First-principles data

crystal	space group	system	theory	electronic DOS in a window of about ±0.2 eV centered on the Fermi energy [states/eV per atom]
Y2Pd2In	-	film with its surfaces parallel to the (100) planes, t ≈ 8 Å, outermost Pd atoms replaced with Cu	PBEsol	0.765
Au2AgZn4	R-3m	(0001) surface, 20.7 Å film	GAM	0.302
Y3GeTe2	C2/m, monoclinic	(010)-oriented surface, d_slab = 12.7 Å	PBEsol	0.535
Ru2Ni3Al5	Cmmm	-	r2SCAN+rVV10	0.448
Cu3Si	Pm-3m	(111) surface, 8.3 Å film	PBEsol	0.346
Nb8Pt	-	film with its surfaces parallel to the (110) planes, t ≈ 14 Å, outermost Nb atoms replaced with Ta	HSE06	0.692
Ta4MoC4	I4/m, tetragonal	(100)-oriented surface, d_slab = 10.4 Å	HSE06	0.332
TiTa2Ge6	C222	(001) surface, 20.2 Å film	PBEsol	0.581
YIr2B2	Fddd	(010) surface, 4.6 Å film	PBEsol	0.681
Pd2Cu2InSn	I4mm, tetragonal	-	r2SCAN	0.430
BaMgPtGe2	I-4m2, tetragonal	(100)-oriented surface, d_slab = 6.6 Å	LDA	0.598
CaAuBi2	P4/nmm, tetragonal	(100)-oriented surface, d_slab = 11.7 Å	r2SCAN-L	0.468